Computed values

CsKCdSiTe4 in C2/c (temperature: 300) was studied in DFT (r2SCAN), where its κph ∥ c (300 K, BTE, r2SCAN) equals 0.21 W/(m·K).